Simulation summary

Task: estimate the DFT-r2SCAN result for the (11-20) surface of Mg2Pd3Sn3 (P63/mcm) (7.9 Å film).
Answer: workfunction 4.64 eV

Q: What does DFT-r2SCAN give for Cu substituting for Ge (site 2 of 2) in Ge3N4 (P31c) (1 in 12)?
A: The total magnetization of the cell is 3 μB and the largest single-site spin moment (m_max) is 0.852 μB.

Q: What does vdW-DF-cx give for Mn-site Be in AlMn (Pm-3m) (6.25% Be)?
A: The electronic density of states near the Fermi level (within about 0.4 eV) is 0.969 states/eV per atom, the spin polarization P close to the Fermi level is -69.53 %, the total magnetization of the cell is 27.17 μB and the largest single-site spin moment (m_max) is 2.060 μB.

Task: estimate the DFT-PBEsol result for a slab cut parallel to the (001) plane of Zn₄Au₂Zr₃ (about 14 Å thick ({10-11} on the underlying hexagonal axes), with Cu for the outermost Zn).
Answer: average distance from each atom to its closest neighbor 2.648 Å, thickness between the outermost atoms 11.76 Å and substituent–host nearest-neighbor distance in the film 2.570 Å

Q: What does MACE-MPA-0 (machine-learned potential) give for HgCu₂GeS₃Se (Cm)?
A: The Hill-averaged shear modulus GH is 21.88 GPa, the Hill Young's modulus EH is 58.65 GPa, the ν (Hill average) is 0.340, the longitudinal sound speed in the polycrystalline material is 4.021 km/s, the transverse wave speed cT in a polycrystalline solid is 1.979 km/s and the Debye temperature (elastic) is 238.4 K.

Q: What does DFT-r2SCAN give for Pb substituting for Bi in Pd2BiO4 (P-1) (1 in 4)?
A: The electronic density of states near the Fermi level (within about 0.4 eV) is 0.136 states/eV per atom.

Q: What does DFT-r2SCAN give for Pb substituting for Al (site 2 of 2) in Ga3AlAs4 (R3m) (1 in 6)?
A: The lattice parameter a is 4.035 Å, the cell parameter along the c axis is 79.08 Å, the mean dopant–neighbour distance over the 4 closest atoms is 2.748 Å and the ΔV/V (per-atom volumes) is 1.963 %.

Q: What does DFT-r2SCAN give for a neutral Ga vacancy in MnGaAl (P42/mmc) (24-atom cell)?
A: The mean radial shift ⟨Δr⟩ of the defect's first neighbours (negative if inward) is -0.001 Å and the maximum host-atom displacement is 0.089 Å.

Q: What does DFT-PBEsol give for neutral antisite In on the Ca sublattice in BiIn₂Ca (P4/mmm) (32-atom cell, from the pure elements)?
A: The E_f is 1.97 eV.

Q: What does MN12-SX give for Cd2Zn4SeTe5 (P3m1)?
A: The calculated largest Eg near the Fermi energy is 1.201 eV and the calculated energy of the lowest unoccupied state relative to the highest occupied state is 1.201 eV.

Q: What does r²SCAN+D3(BJ)-ATM give for Al₆Zn₂Rh(10-10) surface (P-62m) (18.4 Å film)?
A: The E_surf is 1.12 J/m^2.

Q: What does DFT-r2SCAN give for PdRh₃Y₄ (P4/mmm)?
A: The lattice parameter a is 4.835 Å and the cell parameter along the c axis is 6.943 Å.

Q: What does DFT-HSE06 give for Sn₂CaO₅ (Cmcm)?
A: The calculated largest Eg near the Fermi energy is 3.287 eV and the calculated energy of the lowest unoccupied state relative to the highest occupied state is 3.287 eV.

Task: estimate the DFT-HSE06 result for C-site B in Ru₆Hf₂C (Fm-3m) (1 in 4).
Answer: electronic density of states near the Fermi level (within about 0.4 eV) 0.611 states/eV per atom

Task: estimate the MACE-MPA-0 (machine-learned potential) result for Zr4CoNiPt2 (Pm).
Answer: transverse wave speed cT in a polycrystalline solid 1.991 km/s and Debye temperature (elastic) 254.4 K

Q: What does DFT-r2SCAN give for Al-site Ga in AlTi₂N (P6₃/mmc) (1 in 8)?
A: The lattice parameter a is 2.979 Å, the cell parameter along the c axis is 13.58 Å, the mean dopant–neighbour distance over the 12 closest atoms is 2.894 Å and the ΔV/V (per-atom volumes) is -0.155 %.